Computed values

compound & case & method & remark & enthalpy at 298 K relative to the separated reactants [kJ/mol] \\
\hline
the reactant complex of the gas-phase silylation Sc(N(CH3)2)3 + SiH4 → Sc(N(CH3)2)2(SiH3) + HN(CH3)2 & singlet & PBE0-D3(BJ)//ωB97X-D3(BJ) & not checked against measurements & -35.1 \\
intermediate of the gas-phase ligand exchange Ru(dmpd)2 + AlCl3 → Ru(dmpd)Cl + Al(dmpd)Cl2 & singlet, with both the old and the new bonds; dmpd: 2,4-dimethylpentadienyl & PW6B95-D3(BJ)//ωB97X-D3(BJ) & not checked against measurements & -68.4 \\
precursor complex in the gas-phase ligand metathesis of ZrH$_2$Cl$_2$ with SiH$_4$ giving ZrH$_3$Cl and SiH$_3$Cl & singlet & r2SCAN-D4//ωB97X-D3(BJ) & not checked against measurements & -41.6 \\
pre-reaction complex of the gas-phase ligand exchange Ti(CH3)Cl3 + AlCl3 → TiCl4 + Al(CH3)Cl2 & singlet & r2SCAN-D4//ωB97X-D3(BJ) & not checked against measurements & -68.6 \\
reactant complex of the gas-phase abstraction Ti(CH3)2Cp2 + O → Ti(CH2)(CH3)Cp2 + OH & triplet & r2SCAN-D4//ωB97X-D3(BJ) & not checked against measurements & -12.1 \\
the product complex of the gas-phase ligand exchange VCl4 + AlI3 → VCl3I + AlClI2 & doublet & r2SCAN-D4//ωB97X-D3(BJ) & not checked against measurements & -57.7 \\
Ti(NH$_2$)$_2$Cl$_2$···NH$_3$ precursor complex on the gas-phase protolysis pathway to Ti(NH$_2$)$_3$Cl + HCl & singlet & PW6B95-D3(BJ)//ωB97X-D3(BJ) & not checked against measurements & -55.9 \\
precursor complex in the gas-phase ligand metathesis of NbF$_5$ with SiCl(CH$_3$)$_3$ giving NbClF$_4$ and SiF(CH$_3$)$_3$ & singlet & PW6B95-D3(BJ)//ωB97X-D3(BJ) & not checked against measurements & -42.2 \\
pre-reaction complex for the gas-phase abstraction reaction Ga(C$_2$H$_5$)$_3$ + O → Ga(C$_2$H$_4$)(C$_2$H$_5$)$_2$ + OH & triplet & PBE0-D3(BJ)//ωB97X-D3(BJ) & not checked against measurements & -154.3 \\
reactant complex of the gas-phase ligand exchange Hf(N(CH3)2)4 + AlH(CH3)2 → HfH(N(CH3)2)3 + Al(N(CH3)2)(CH3)2 & singlet & PW6B95-D3(BJ)//ωB97X-D3(BJ) & not checked against measurements & -126.9 \\
product complex of the gas-phase protolysis NbCp(CO)4 + HI → NbI(CO)4 + CpH & singlet & PW6B95-D3(BJ)//ωB97X-D3(BJ) & not checked against measurements & -4.7 \\
the reactant complex of the gas-phase oxidative addition RhCl3 + Si2H6 → Rh(SiH3)2Cl3 & singlet & PBE0-D3(BJ)//ωB97X-D3(BJ) & not checked against measurements; a ground state's spin is unsure & -88.7 \\
the reactant complex of the gas-phase protolysis MoO2Br2 + CH3CH2OH → MoO2(CH3CH2O)Br + HBr & singlet & r2SCAN-D4//ωB97X-D3(BJ) & not checked against measurements & -43.5 \\
the reactant complex of the gas-phase ligand exchange Al(CH3)F2 + Al(CH3)3 → Al(CH3)2F + Al(CH3)2F & singlet & r2SCAN-D4//ωB97X-D3(BJ) & not checked against measurements & -102.5 \\
reactant complex of the gas-phase ligand exchange Cu(iPr-amd) + SiH(CH3)3 → CuH + Si(CH3)3(N(C(CH3)(NCH(CH3)2))(CH(CH3)2)) & singlet; iPr-amd: N,N'-diisopropylacetamidinate & ωB97M-V//ωB97X-D3(BJ) & not checked against measurements & -97.9 \\
the reactant complex of the gas-phase protolysis BBr3 + (CH3)3CNH2 → BBr2NHC(CH3)3 + HBr & singlet & r2SCAN-D4//ωB97X-D3(BJ) & not checked against measurements & -112.5 \\
reactant complex of the protolysis reaction Nb(N(CH$_3$)$_2$)5 + N$_2$H$_4$ → Nb(N(CH$_3$)$_2$)4(NH$_2$NH) + HN(CH$_3$)$_2$ in the gas phase & singlet & ωB97M-V//ωB97X-D3(BJ) & not checked against measurements & -44.4 \\
pre-reaction complex of the gas-phase ligand exchange IrCl3 + Al(C2H5)3 → Ir(C2H5)Cl2 + Al(C2H5)2Cl & triplet & r2SCAN-D4//ωB97X-D3(BJ) & not checked against measurements; strong spin-orbit coupling is left out & -102.3 \\
post-reaction complex of the silylation Zn(C$_2$H$_5$)$_2$ + Si$_2$Cl$_6$ → Zn(SiCl$_3$)(C$_2$H$_5$) + SiCl$_3$CH$_2$CH$_3$ in the gas phase & singlet & PW6B95-D3(BJ)//ωB97X-D3(BJ) & not checked against measurements & -109.8 \\
the reactant complex of the gas-phase ligand exchange Sn(N(CH3)2)4 + SiH2Cl2 → Sn(N(CH3)2)3Cl + SiH2ClN(CH3)2 & singlet & ωB97M-V//ωB97X-D3(BJ) & not checked against measurements & -36.5 \\
the reactant complex of the gas-phase abstraction Ti(N(CH3)2)2Cl2 + H → Ti(CH3NCH2)(N(CH3)2)Cl2 + H2 & doublet & ωB97M-V//ωB97X-D3(BJ) & not checked against measurements & 1.0 \\
intermediate of the gas-phase ligand exchange W((CH3)3CN)2(N(CH3)2)2 + BH3 → WH((CH3)3CN)2(N(CH3)2) + BH2N(CH3)2 & singlet, with both the old and the new bonds & PBE0-D3(BJ)//ωB97X-D3(BJ) & not checked against measurements & -167.7 \\
product complex for the gas-phase ligand-exchange reaction Al(C$_2$H$_5$)$_2$Cl + Zn(C$_2$H$_5$)$_2$ → Al(C$_2$H$_5$)$_3$ + Zn(C$_2$H$_5$)Cl & singlet & r2SCAN-D4//ωB97X-D3(BJ) & not checked against measurements & -69.2 \\
reactant complex of the gas-phase addition WO2Cl2 + SiH3N(CH3)2 → WO(N(CH3)2)(SiH3O)Cl2 & singlet & r2SCAN-D4//ωB97X-D3(BJ) & not checked against measurements & -67.3 \\
reactant-side complex (gas-phase oxidative addition, Mo(C$_6$H$_6$)(CO)$_2$ + CH$_3$OH → MoH(C$_6$H$_6$)(CH$_3$O)(CO)$_2$) & singlet & ωB97M-V//ωB97X-D3(BJ) & not checked against measurements & -85.7 \\
product complex of the gas-phase abstraction Al(CH3CH(CH3)O)(CH3)2 + CF3 → Al(CH3CH(CH2)O)(CH3)2 + CHF3 & doublet & r2SCAN-D4//ωB97X-D3(BJ) & not checked against measurements & -37.2 \\
prereactive complex in the gas-phase abstraction reaction of RhH(CO)$_4$ with CF$_3$ forming Rh(CO)$_4$ and CHF$_3$ & doublet & PBE0-D3(BJ)//ωB97X-D3(BJ) & not checked against measurements & -1.3 \\
the product complex of the gas-phase ligand exchange Mo(CH3)2F4 + Al(CH3)3 → Mo(CH3)3F3 + Al(CH3)2F & singlet & ωB97M-V//ωB97X-D3(BJ) & not checked against measurements & -220.1 \\
the product complex of the gas-phase protolysis Ni(CH2CHCH2)Cp + CH3CH(CH3)OH → Ni(CH3CH(CH3)O)Cp + CH3CHCH2 & singlet & PBE0-D3(BJ)//ωB97X-D3(BJ) & not checked against measurements & -2.2 \\
W(CH$_3$O)$_3$Cl$_2$···CH$_3$OH precursor complex on the gas-phase protolysis pathway to W(CH$_3$O)$_4$Cl + HCl & doublet & ωB97M-V//ωB97X-D3(BJ) & not checked against measurements; strong spin-orbit coupling is left out & -86.7 \\
the reactant complex of the gas-phase ligand exchange Ga(CH3)F2 + Al(CH3)3 → Ga(CH3)2F + Al(CH3)2F & singlet & PBE0-D3(BJ)//ωB97X-D3(BJ) & not checked against measurements & -55.4 \\
precursor complex in the gas-phase ligand metathesis of GaH(C$_2$H$_5$)$_2$ with BH$_3$ giving GaH$_2$(C$_2$H$_5$) and BH$_2$CH$_2$CH$_3$ & singlet & PBE0-D3(BJ)//ωB97X-D3(BJ) & not checked against measurements & -164.9 \\